* Q³ α-cristobalite SiO2(101) surface (4.9 SiOH nm⁻²), band of the Mo-O stretch of O bonded to Mo and Si (mixed with the Si-O stretch of O bonded to Mo and Si; one mode per cell) at the reacting site before the step O-MoCl4* + H2O → O-MoCl3(OH)* + HCl (earlier: MoCl5 binds at O-H and loses Cl as HCl), cell covering 1.6 square nanometres: DFT (PBEsol) bond length averaged over the stretching bonds 1.792 Å
* monoclinic HfO2 (P21/c), N on O's site next to interstitial H, charge +2, at a 3-fold site of O, C1 symmetry, local vibrational mode: the 3rd highest of 3, mainly a stretch of O-N: PBEsol at r²SCAN's lattice (remark: its lab check passed, but had no case like this) mode frequency (harmonic) 878 cm-1
* Na on Ta's site in amorphous Ta50N32O18, mean over sites: DFT (r2SCAN) (remark: not checked against measurements; a learned potential made the glass; other atoms move most in some hops; some hops don't start from their lowest state; sites were chosen for an easy hop of the host's atom) migration barrier into a neighboring Ta vacancy 0.28 eV, difference in vacancy-mediated diffusion activation energy from Ta self-diffusion, taken as barrier difference less vacancy binding energy -1.65 eV
* tetragonal (P42/nmc) phase of Hf0.5Zr0.5O2 doped with Ca on 3.12% of cation sites, with 1.56% of the O sites vacant for charge compensation, epitaxial constraint: polar phase (111), biaxial strain -2%, orientation of lowest energy for this phase, 1 SQS, Zr16Hf15CaO63: DFT (r2SCAN) (remark: not checked against measurements; the tetragonal cell is distorted, and is tetragonal only on average) mean high-frequency relative permittivity 4.83
* amorphous InGaZnO4, Zn atom (bonded to 4 O; 3.71 Å from the defect) at an O vacancy (charge 0; the missing O was bonded to 1 In and 3 Zn; nearest metals Zn at 1.6 Å, Zn at 1.8 Å, In at 1.9 Å, Zn at 2.5 Å and Ga at 3.3 Å): DFT (r2SCAN) (remark: such values missed their lab check; a learned potential made the glass) C_Q (e²qQ/h) of ⁶⁷Zn 22.1 MHz, EFG tensor asymmetry 0.41
* sinoite (disilicon dinitride oxide), substitutional Zn impurity at the Si site, charge +1, spin 3/2, about C1 symmetry, nucleus: Si with 1 O at 1.61 Å and 3 N at 1.70 to 1.75 Å, 3.36 Å from the atom with the most spin, mean of 3 alike: DD-PBE0 on HSE06 geometries (remark: not fully relaxed; the isotropic part lacks core polarization) ²⁹Si isotropic hf coupling (A_xx + A_yy + A_zz)/3 9.75 MHz, ²⁹Si dipolar hyperfine coupling T (A∥ = a_iso + 2T) 0.12 MHz
* diamond cubic elemental silicon, substitutional Se, total magnetization (μB): 1 for q = +1, 0 for q = 0: hybrid DFT (HSE06) (1+/0) CTL above the VBM 0.90 eV, donor ionization energy (1+/0) 0.24 eV [measured: Si (Fd-3m): defect level below the conduction band 0.3 eV (for Se, donor, neutral substitutional Se (B-center), DLTS), defect level below the conduction band 306.63 meV (for Se, neutral substitutional donor, ground state 1s(A1), photothermal ionisation spectroscopy)]
* diamond-cubic germanium (Fd-3m), interstitial Mn, total magnetization (μB): 5 for q = +2, 4 for q = +1: HISS + one-dimensional multiphonon theory with HSE06 coupling (remark: from an extrapolated curve; other routes probably dominate; such values missed their lab check badly, and real capture can be far faster) electron-capture cross section of the +2 charge state at 300 K, direct multiphonon process 6.3e-19 cm²
* isolated Kr⁰–Rb⁰ atom pair, lowest-energy state found, with respect to the isolated atoms: scalar-relativistic CCSD(T) (remark: not checked against measurements) two-body interaction energy at 0.7 Å separation 677.8 eV, two-body interaction energy at 0.8 Å separation 426.6 eV, two-body interaction energy at 0.9 Å separation 284.3 eV, two-body interaction energy at 1 Å separation 195.1 eV, two-body interaction energy at 1.1 Å separation 136.0 eV, two-body interaction energy at 1.2 Å separation 96.53 eV
* pristine Cu(111), reaction [Cl]* + Ru(EtCp)2 → EtCp* + [Cl]Ru(EtCp) (Ru(EtCp)2 = bis(ethylcyclopentadienyl)ruthenium) at a full inhibitor layer of trichloro(propyl)silane (bound by Si(nPr)Cl3 → SiC3H7Cl2* + Cl*; 2.0 per nm²), less one molecule per cell,, surface cell area 1.48 nm², p = 10 Pa: transition-state theory on optB88-vdW//r²SCAN+rVV10 (remark: not checked against measurements; a lower path may exist; from a constrained structure, not a true saddle; the products lie above the transition state; with estimated vibrations) log10(k/s⁻¹) from the adsorbed state at 250 °C -7.9
* amorphous In-Ga-Zn-O (In:Ga:Zn = 4:2:3), 32 In atoms, quenched, defect-free, sample ID 1: DFT (r2SCAN) (remark: such values missed their lab check, which had only other elements; a learned potential made the glass) avg. ¹¹⁵In QCC magnitude (C_Q, all sites) 194 MHz, mean indium-115 quadrupolar coupling magnitude C_Q for the 14 atoms with 5 oxygen nearest neighbours 197 MHz, mean indium-115 quadrupolar coupling magnitude C_Q for the 17 atoms with 6 oxygen nearest neighbours 182 MHz
* aqueous cleavage of the B-N bond of B(OH)2-NHBH2 (a cluster model of boron nitride) by acid hydrolysis with H3O⁺, microsolvated by 3 extra waters, 1 mol/L etchant, associative route, not the most favorable path found: LC-ωPBE-D3(BJ)/SMD//B3LYP-D4 (remark: this method missed its lab check; probably too high, as the hydronium must stay beside the bond) effective activation Gibbs energy at 25 °C (maximum rise above the lowest preceding minimum, reactants included) 105.1 kJ/mol
* CHCHC(O)CHCHC(a) → CCHCHC(O)CHC(a) + H(a) on the Mo(110) facet: harmonic transition-state theory on rev-vdW-DF2 (remark: this method missed its lab check on barriers) 200 °C forward rate constant, log10(k/s⁻¹) 6.7, 300 °C forward rate constant, log10(k/s⁻¹) 7.9, 400 °C forward rate constant, log10(k/s⁻¹) 8.7, lg(k_rev/s⁻¹) at 300 °C, site-normalised, unit coverages 5.2
* a-SiOₓ with x = 1.75 and one extra Cu atom, charge state 0, averaged over cells: HSE06 on r²SCAN geometries (remark: not checked against measurements; the glass is a bond-switching model) overall barrier to travel 10 Å from the most stable position 0.66 eV
* aqueous cleavage of the Si-O bond of Si(OH)2-O in the ring Si(OH)2O(Si(OH)2O)3 (a cluster model of SiO2) by H3PO4, 1 M etchant, 3 more waters treated explicitly, associative channel: ωB97M-V/C-PCM//B3LYP-D4 (remark: this method missed its lab check) reactant-complex free energy at 25 °C, referenced to the free reactants -11.5 kJ/mol, Gibbs free energy of the first transition state (Si-O bond formation) relative to the separated reactants at 25 °C 45.8 kJ/mol, ΔG(separated reactants → intermediate adduct) at 25 °C 41.9 kJ/mol, ΔG‡ of the second TS (Si–O scission with H transfer, 25 °C) measured from the separated reactants 52.8 kJ/mol, relative Gibbs energy of the post-reaction complex (25 °C, separated reactants as zero) 11.2 kJ/mol
* an O vacancy with 2 N in place of 2 O beside it near the interface of amorphous HfO2 on amorphous In2O3, 2.4 Å into the amorphous In2O3 from interface 1: HISS (remark: one site in one model; the glass itself may hold the carrier; a nearby site is lower; a lower state of another sort isn't counted; the same calculation in HSE06 missed its lab check) thermodynamic charge-state transition energy (+3/+2) measured from the valence band top of amorphous In2O3 2.04 eV